First-principles data

Task: estimate the DFT (r2SCAN) result for Sr$_{4}$RuO$_{6}$ (R$\bar{3}$c) (at 300 K).
Answer: lattice thermal conductivity along the a axis 3.9 W m-1 K-1, lattice thermal conductivity along the b axis 3.9 W m-1 K-1 and lattice thermal conductivity along [001] 5.0 W m-1 K-1